Computed values

H interstitial migration in TaB2 (tantalum diboride) (P6/mmm) was studied in r2SCAN+rVV10 on rescaled r2SCAN geometries (remark: not checked against measurements; the real crystal is probably full of vacancies, unlike this ideal one), where its migration energy for three-dimensional diffusion excluding zero-point energy equals 1.19 eV and its Em for 3D diffusion (incl. r2SCAN ZPE) equals 1.18 eV.

C migration by the interstitial mechanism in TiAl (P4/mmm) was studied in r2SCAN+rVV10 on rescaled r2SCAN geometries (remark: not checked against measurements; run without spin, though r2SCAN would give the crystal moments; reaching this path from the most stable site may cost more), where its migration energy for three-dimensional diffusion excluding zero-point energy equals 2.71 eV and its Em for 3D diffusion (incl. r2SCAN ZPE) equals 2.67 eV.

C interstitial migration in TiSi (titanium monosilicide) (Pnma) was studied in r2SCAN+rVV10 on rescaled r2SCAN geometries (remark: not checked against measurements; reaching this path from the most stable site may cost more), where its migration energy for three-dimensional diffusion excluding zero-point energy equals 1.81 eV and its Em for 3D diffusion (incl. r2SCAN ZPE) equals 1.79 eV.

Within r²SCAN, F migration by the interstitial mechanism in OsAl (Pm-3m) (remark: not checked against measurements) is found to have a migration energy for three-dimensional diffusion excluding zero-point energy of 0.44 eV and a ZPE-corrected migration barrier for 3D diffusion of 0.43 eV.

N interstitial migration in IrAl (Pm-3m) was studied in RPBE on rescaled r2SCAN geometries (remark: not checked against measurements; the real crystal is probably full of vacancies, unlike this ideal one), where its migration energy for three-dimensional diffusion excluding zero-point energy equals 0.49 eV and its Em for 3D diffusion (incl. r2SCAN ZPE) equals 0.46 eV.

Cl interstitial migration in RuSi (ruthenium monosilicide) (Pm-3m) was studied in r²SCAN (remark: not checked against measurements; the small cell strains the interstitial, raising its energy; the small cell strains the saddle, raising its energy), where its migration energy for three-dimensional diffusion excluding zero-point energy equals 0.80 eV and its ZPE-corrected migration barrier for 3D diffusion equals 0.80 eV.

Within r²SCAN, N interstitial migration in RhSi (rhodium silicide) (Pnma) (remark: not checked against measurements) is found to have a migration energy for three-dimensional diffusion excluding zero-point energy of 1.71 eV and a ZPE-corrected migration barrier for 3D diffusion of 1.67 eV.

Within RPBE on rescaled r2SCAN geometries, C migration by the interstitial mechanism in Ni2Al3 (P-3m1) (remark: not checked against measurements) is found to have a migration energy for three-dimensional diffusion excluding zero-point energy of 0.83 eV and an Em for 3D diffusion (incl. r2SCAN ZPE) of 0.80 eV.

Within RPBE on rescaled r2SCAN geometries, H migration by the interstitial mechanism in Ir (Fm-3m) (remark: the same calculation in r2SCAN missed its lab check on activation energies) is found to have a migration energy for three-dimensional diffusion excluding zero-point energy of 0.33 eV and an Em for 3D diffusion (incl. r2SCAN ZPE) of 0.45 eV.

O interstitial migration in W (tungsten) (Im-3m) was studied in RPBE on rescaled r2SCAN geometries (remark: the same calculation in r2SCAN missed its lab check on diffusivities), where its migration energy for three-dimensional diffusion excluding zero-point energy equals 0.17 eV and its Em for 3D diffusion (incl. r2SCAN ZPE) equals 0.14 eV.

Within RPBE on rescaled r2SCAN geometries, H interstitial migration in WC (tungsten carbide) (P-6m2) (remark: not checked against measurements) is found to have a migration energy for three-dimensional diffusion excluding zero-point energy of 1.34 eV and an Em for 3D diffusion (incl. r2SCAN ZPE) of 1.35 eV.

O migration by the interstitial mechanism in TiSi2 (Fddd) was studied in r²SCAN (remark: not checked against measurements; reaching this path from the most stable site may cost more), where its migration energy for three-dimensional diffusion excluding zero-point energy equals 0.58 eV and its ZPE-corrected migration barrier for 3D diffusion equals 0.56 eV.

Within PBEsol on rescaled r2SCAN geometries, P interstitial migration in Cu (copper) (Fm-3m) (remark: not checked against measurements) is found to have a migration energy for three-dimensional diffusion excluding zero-point energy of 0.64 eV and an Em for 3D diffusion (incl. r2SCAN ZPE) of 0.62 eV.

Within r2SCAN+rVV10 on rescaled r2SCAN geometries, C interstitial migration in AuAl2 (purple plague) (Fm-3m) (remark: not checked against measurements) is found to have a migration energy for three-dimensional diffusion excluding zero-point energy of 0.94 eV and an Em for 3D diffusion (incl. r2SCAN ZPE) of 0.88 eV.

Within r²SCAN, O migration by the interstitial mechanism in Au (Fm-3m) (remark: this method missed its lab check on diffusivities) is found to have a migration energy for three-dimensional diffusion excluding zero-point energy of 0.55 eV and a ZPE-corrected migration barrier for 3D diffusion of 0.52 eV.

C interstitial migration in CoSi (cobalt monosilicide) (P2_13) was studied in r2SCAN+rVV10 on rescaled r2SCAN geometries (remark: not checked against measurements), where its migration energy for three-dimensional diffusion excluding zero-point energy equals 0.63 eV and its Em for 3D diffusion (incl. r2SCAN ZPE) equals 0.59 eV.

F interstitial migration in Mo3Si (trimolybdenum silicide) (Pm-3n) was studied in r2SCAN+rVV10 on rescaled r2SCAN geometries (remark: not checked against measurements), where its migration energy for three-dimensional diffusion excluding zero-point energy equals 0.38 eV and its Em for 3D diffusion (incl. r2SCAN ZPE) equals 0.36 eV.

F interstitial migration in Ti (titanium) (P6_3/mmc) was studied in r2SCAN+rVV10 on rescaled r2SCAN geometries (remark: not checked against measurements), where its migration energy for three-dimensional diffusion excluding zero-point energy equals 1.57 eV and its Em for 3D diffusion (incl. r2SCAN ZPE) equals 1.56 eV.

Br interstitial migration in Rh (rhodium) (Fm-3m) was studied in RPBE on rescaled r2SCAN geometries (remark: not checked against measurements; the small cell strains the interstitial, raising its energy; the small cell strains the saddle, raising its energy), where its migration energy for three-dimensional diffusion excluding zero-point energy equals 1.22 eV and its Em for 3D diffusion (incl. r2SCAN ZPE) equals 1.21 eV.

F interstitial migration in Ti2N (dititanium nitride) (P4_2/mnm) was studied in RPBE on rescaled r2SCAN geometries (remark: not checked against measurements), where its migration energy for three-dimensional diffusion excluding zero-point energy equals 2.09 eV and its Em for 3D diffusion (incl. r2SCAN ZPE) equals 2.11 eV.

P interstitial migration in CuAl2 (copper dialuminide) (I4/mcm) was studied in r2SCAN+rVV10 on rescaled r2SCAN geometries (remark: not checked against measurements), where its migration energy for three-dimensional diffusion excluding zero-point energy equals 1.56 eV and its Em for 3D diffusion (incl. r2SCAN ZPE) equals 1.54 eV.

O migration by the interstitial mechanism in NbAl3 (I4/mmm) was studied in r2SCAN+rVV10 on rescaled r2SCAN geometries (remark: not checked against measurements), where its migration energy for three-dimensional diffusion excluding zero-point energy equals 1.38 eV and its Em for 3D diffusion (incl. r2SCAN ZPE) equals 1.40 eV.

Within r²SCAN, N migration by the interstitial mechanism in NiSi (Pnma) (remark: not checked against measurements; one hop wasn't confirmed by a DFT saddle, so a barrier may be higher; reaching this path from the most stable site may cost more) is found to have a migration energy for three-dimensional diffusion excluding zero-point energy of 1.12 eV and a ZPE-corrected migration barrier for 3D diffusion of 1.09 eV.

Within PBEsol on rescaled RPBE geometries, F migration by the interstitial mechanism in Co (Fm-3m) (ferromagnetic) (remark: not checked against measurements) is found to have a migration energy for three-dimensional diffusion excluding zero-point energy of 0.64 eV and a 3D diffusion barrier with RPBE zero-point correction of 0.61 eV.

N interstitial migration in TiAl3 (titanium trialuminide) (I4/mmm) was studied in PBEsol on rescaled r2SCAN geometries (remark: not checked against measurements), where its migration energy for three-dimensional diffusion excluding zero-point energy equals 1.84 eV and its Em for 3D diffusion (incl. r2SCAN ZPE) equals 1.82 eV.

Within r²SCAN, F interstitial migration in Pt (platinum) (Fm-3m) (remark: not checked against measurements; run without spin, though r2SCAN would give the crystal moments) is found to have a migration energy for three-dimensional diffusion excluding zero-point energy of 0.70 eV and a ZPE-corrected migration barrier for 3D diffusion of 0.69 eV.

Within RPBE, H migration by the interstitial mechanism in Fe (Im-3m) (ferromagnetic) (remark: this method missed its lab check on activation energies) is found to have a migration energy for three-dimensional diffusion excluding zero-point energy of 0.09 eV and a ZPE-corrected migration barrier for 3D diffusion of 0.04 eV.

O interstitial migration in TiB2 (titanium diboride) (P6/mmm) was studied in PBEsol on rescaled r2SCAN geometries (remark: not checked against measurements), where its migration energy for three-dimensional diffusion excluding zero-point energy equals 1.11 eV and its Em for 3D diffusion (incl. r2SCAN ZPE) equals 1.08 eV.

H interstitial migration in RuO2 (ruthenium dioxide) (P4_2/mnm) was studied in r2SCAN+rVV10 on rescaled r2SCAN geometries (remark: not checked against measurements; run without spin, though r2SCAN would give the crystal moments), where its migration energy for three-dimensional diffusion excluding zero-point energy equals 1.30 eV and its Em for 3D diffusion (incl. r2SCAN ZPE) equals 1.24 eV.

B interstitial migration in Ni3Al (trinickel aluminide) (Pm-3m) was studied in PBEsol on rescaled r2SCAN geometries (remark: not checked against measurements; run without spin, though r2SCAN would give the crystal moments), where its migration energy for three-dimensional diffusion excluding zero-point energy equals 2.58 eV and its Em for 3D diffusion (incl. r2SCAN ZPE) equals 2.54 eV.

P interstitial migration in Al3Sc (scandium trialuminide) (Pm-3m) was studied in r2SCAN+rVV10 on rescaled r2SCAN geometries (remark: not checked against measurements), where its migration energy for three-dimensional diffusion excluding zero-point energy equals 1.90 eV and its Em for 3D diffusion (incl. r2SCAN ZPE) equals 1.89 eV.

Within PBEsol on rescaled r2SCAN geometries, F interstitial migration in IrO2 (iridium oxide) (P4_2/mnm) (remark: not checked against measurements) is found to have a migration energy for three-dimensional diffusion excluding zero-point energy of 2.18 eV and an Em for 3D diffusion (incl. r2SCAN ZPE) of 2.17 eV.